Calculated properties

[TASK] Be2CaN2(100) slab [I4/mcm], 8.3 Å slab: ionization potential = 4.90 eV